{"compound": "PdCaF6", "space_group": "Fm-3m", "system": "(111) in-plane biaxial strain of +3%, no out-of-plane cell relaxation", "method": "PBEsol", "remark": "without LO-TO splitting", "highest Γ-point phonon frequency [1/cm]": 582}
{"compound": "SiC (carborundum)", "space_group": "P4_2/mnm", "system": "uniaxial [100] strain of -3%, laterally clamped", "method": "PBEsol", "E_strained − E_unstrained [meV per atom]": 10.90, "uniaxial tensile stress (negative in compression) [GPa]": -10.63}
{"compound": "ordered ZnSe0.5Te0.5", "space_group": "P3m1", "method": "LDA", "ΔH_f [eV atom⁻¹]": -0.50}
{"compound": "RbSnScF6", "space_group": "P1", "method": "HSE06", "calculated band gap [eV]": 5.81}
{"compound": "PtCrZr2", "space_group": "Cmmm", "method": "PET-OMat-S (machine-learned potential)", "average volume per atom [A^3/atom]": 17.7}
{"compound": "Ga2Ag2Sc", "space_group": "I4/mmm", "system": "using the YAg2Ga2 cell parameters", "method": "PBEsol", "remark": "without LO-TO splitting", "highest Γ-point phonon frequency [1/cm]": 266}
{"compound": "Sr3OS2", "space_group": "P-3m1", "method": "mBEEF", "ΔH_f [eV atom⁻¹]": -2.51}
{"compound": "NiAs-type scandium monotelluride", "system": "+1.5% [11-20] uniaxial strain", "method": "r2SCAN", "lattice constant c [Å]": 6.867, "mass density [g/cc]": 5.549, "avg. NN distance r_NN [Å]": 2.950, "shortest bond length from Te to its first coordination sphere [Å]": 2.950, "longest Te–neighbour distance in the first coordination sphere [Å]": 2.959, "expt.": "unstrained ScTe (NiAs type, P63/mmc): a = 4.12, c = 6.748 Å; unstrained ScTe (hexagonal, P63/mmc): density 5.65 g/cm³ (298 K)"}
{"compound": "BiPtSc", "space_group": "F-43m", "method": "PBEsol", "polycrystalline Poisson's ratio ν (Hill average)": 0.315, "polycrystalline P-wave velocity [km s⁻¹]": 3.942, "S-wave velocity of the polycrystalline material [km s⁻¹]": 2.050, "elastic Debye temperature θ_D [K]": 242.4}
{"compound": "RbPbSbCl6", "space_group": "P312", "method": "mBJ", "calculated band gap [eV]": 3.93}
{"compound": "SnTi3", "space_group": "Pm-3m", "system": "+1.6% biaxial strain parallel to (001)", "method": "HSE06", "calculated band gap [eV]": 0.00}
{"compound": "ZnCaSi2", "space_group": "R-3m", "method": "PET-OMAD-S (machine-learned potential)", "remark": "doubtful: the cell is unstable against strain in DFT", "elastic tensor component C11 [GPa]": 75.96, "elastic tensor component C12 [GPa]": 101.2, "elastic tensor component C13 [GPa]": 12.55, "elastic tensor component C33 [GPa]": 120.3, "elastic tensor component C44 [GPa]": 4.11}
{"compound": "Rh2Ba2Si3Ge3", "space_group": "C2", "system": "uniaxial [001] strain of -2.25%, laterally clamped", "method": "HSE06", "calculated band gap [eV]": 0.00}
{"compound": "Au5InAl4", "space_group": "P4/mmm", "method": "optB86b-vdW", "calculated band gap [eV]": 0.00}
{"compound": "ZnSiN2 (zinc silicon nitride)", "space_group": "I-42d", "system": "external pressure of 15 GPa", "method": "HSE06", "calculated direct gap E_g,dir [eV]": 4.763}
{"compound": "HfSiC2", "space_group": "Cm", "method": "r2SCAN-L", "remark": "doubtful", "effective mass of electrons [m_0]": 0.44}